diamond cubic elemental silicon, S–Sn defect pair (S_Si–Sn_Si), M_tot = 1 μ_B at q = +1, M_tot = 0 μ_B at q = 0
functional: HSE
remark: such energies were too low in their lab check
Eem for electron capture at q = +1 (vertical, if radiative): 0.16 eV
vertical photoionisation energy for electron release from charge state 0: 0.20 eV
vertical optical emission energy, defect to valence band, charge 0 before capture: 0.94 eV
optical ionization energy (vertical) for hole detrapping from charge +1: 0.97 eV

breaking of the germanium-germanium bond in Ge(GeH3)F2-GeH3 (a molecular model of germanium) by liquid water, in pure water, 3 extra waters treated explicitly, associative pathway other than the most favorable one found
functional: r2SCAN-D4/SMD//B3LYP-D4
remark: this method missed its lab check; ωB97M-V's barriers for Ge and SiGe are far above those from measured etch rates
Gibbs free energy barrier at 25 °C (largest rise from the reactants or any preceding minimum): 137.4 kJ mol⁻¹

initially clean MgO(100) with 0.7 nm⁻² of O replaced, each by 2 Cl, removal of one surface atom as MgCl2(g), simulation cell with a 1.41 nm² cross-section parallel to the surface
functional: HSE06//r2SCAN+rVV10
remark: not checked against measurements; an upper bound
lowest removal energy found among the sites, with any ligands supplied by the surface: 5.12 eV

Σ77 (8-23)[11-2] symmetric tilt grain boundary in CsCl-type IrAl
functional: r²SCAN
d_min(Al-Al): 2.54 Å
minimum Al-Ir distance: 2.40 Å
d_min(Ir-Ir): 2.47 Å

gas-phase dissociation AlMe3(AsH3)⁺ → AlMe2(AsH3)⁺ + CH3
functional: ωB97M-V//ωB97X-D3(BJ)
remark: not checked against measurements
fragmentation energy at 0 K: 0.57 eV

HCOO on Ru(0001) in the presence of preadsorbed EtCp (1.9 ligands/nm²), 1.59 nm² of surface per periodic cell
functional: RPBE//rev-vdW-DF2
remark: the same calculation in rev-vdW-DF2 missed its lab check on clean surfaces; the clean surface's cell may differ in width
adsorption energy difference from the bare surface (positive if weaker): 0.13 eV

pentanickel tetraphosphide (Ni5P4) (P63mc, No. 186)
functional: r2SCAN+rVV10//rev-vdW-DF2
remark: not checked against measurements
heat of formation at 298 K from solid nickel and black phosphorus, with harmonic phonons: -0.514 eV per atom

the reaction C2H4* → CH2CH* + H* on Mo/N-terminated β-Mo2N(001)
functional: harmonic transition-state theory on r2SCAN+rVV10//rev-vdW-DF2
remark: the same calculation in rev-vdW-DF2 missed its lab check on barriers
log₁₀ of the forward rate constant kf (s⁻¹) at 200 °C: 7.5
log₁₀ of the forward rate constant kf (s⁻¹) at 300 °C: 8.5
log₁₀ of the forward rate constant kf (s⁻¹) at 400 °C: 9.2
300 °C reverse rate constant per site at unit coverages, log10(k/s⁻¹): 7.3
log10 of the fraction of gas-phase collisions with the surface that lead to reaction at 300 °C: 0.0

amorphous HfO2 sandwiched between Ti3AlC(001) electrodes, Al atom (bonded to 8 Ti at 2.85 to 3.13 Å and 1 Hf at 3.30 Å; 1.7 Å from the defect's centre; in the electrode's outer plane) at an O vacancy (1.8 Å into the amorphous HfO2 from the electrode's outer plane) in a stack
functional: LAK ΔSCF on r2SCAN geometries
remark: atoms' shifts narrowly missed their lab check; one small model of the interface; the stack's own moments are left out; the frozen core made Al's shifts 12% off in test molecules
ΔEB(Al 2p) relative to the electrode-interior average without the defect: 0.30 eV

(0001)-oriented β-Si3N4 with 6.0 NH2 and 6.0 NH surface species per nm², band of the bend of NH bonded to two Si (the lower in wavenumber of 2 such; one mode per cell) at the reacting site before the step N-H* + SiMe2(NMe2)2 → N-SiMe(NMe2)2* + CH4, cell covering 1.5 square nanometres
functional: rev-vdW-DF2
remark: not checked against measurements; less sure, as it couples to atoms that were held
IR intensity per cell with the field normal to the surface: 0.1 km/mol

theta-aluminium oxide, aluminum–oxygen divacancy (V_Al–V_O), charge +1, spin 1, on the Al site with 4 O at a mean 1.77 Å and the O site with 3 Al at a mean 1.83 Å, about C1 symmetry, nucleus: Al with 4 O at 1.76 to 1.79 Å, 6.04 Å from the atom with the most spin
functional: r2SCAN on HSE06 geometries
remark: the isotropic part lacks core polarization
²⁷Al Fermi contact coupling A_iso: -7.92 MHz
²⁷Al anisotropic hyperfine constant b (A∥ = a + 2b): 0.40 MHz

substitutional nitrogen impurity (N_O) in an amorphous oxide of In and Zn in the atomic ratio 1:5, O site with initial bond lengths O–Zn 2.02, 2.04, 2.05 Å and O–In 2.30 Å, Fermi level at the CBM, chemical potentials from ½N2 and ½O2
functional: DD-PBE0
remark: a learned potential made the glass; not checked against measurements, and a related check on crystals missed; one site in one model
formation energy at charge +1: 5.21 eV
formation energy at charge -1: 3.50 eV